compound, symmetry, case, method, electron affinity [eV], expt.
perovskite bismuth indate, "Pna2_1, no. 33", "(010) surface, 5.6 Å thick film", HSE06, 2.10, -
palladium(II) chloride (PdCl2), -, "neutral missing chlorine atom in a sheet, calculated in a cell of 36 atoms", HSE06, 5.22, -
KBaSb, F-43m, "(110) surface, 14.4 Å film", LDA, 2.57, -
AgBa2LiP2, "P-6m2, no. 187", "(11-20) surface, 8.9 Å thick film", rev-vdW-DF2, 2.70, -
BaBr2O6, "C2/c, no. 15", "(110) surface, 12.3 Å thick film", PBEsol, 2.62, -
K2NaNbSe4, "I-42m, no. 121", "(100) surface, 12.0 Å thick film", TASK, 3.43, -
orthorhombic LaYO3, Pnma, "(001) surface, 5.8 Å film", WC, 1.68, -
Cd3STe3Zn, "R3m, no. 160", "(11-20) surface, 4.4 Å thick film", HSE12, 3.04, -
cadmium telluride (CdTe), "Pnma, no. 62", "(110) surface, 7.9 Å thick film", r2SCAN, 3.70, "CdTe (cubic, F-43m): electron affinity 4.28 eV"
Cs2OsCl6, Fm-3m, "(110) surface, 10.8 Å film", r2SCAN, 5.27, -
Cl4Cu2KTl, "I222, no. 23", "(010) surface, 11.0 Å thick film", r2SCAN, 2.87, -
BiLaO2Se, "P2_1/m, no. 11", "(010) surface, 6.1 Å thick film", r2SCAN, 2.07, -
AlGa2InP4, "P3m1, no. 156", "(11-20) surface, 9.8 Å thick film", BLYP+D3(BJ), 3.37, -
AsO3Sb, "P2_1/c, no. 14", "2D sheet, 1L", r2SCAN+D3(BJ), 1.73, -
Au3O6Tl, "C2/m, no. 12", "2D sheet, 1L", r2SCAN+rVV10, 4.80, -
Ba2FN, "R-3m, no. 166", "(10-10) surface, 3.4 Å thick film", PBEsol, 1.66, -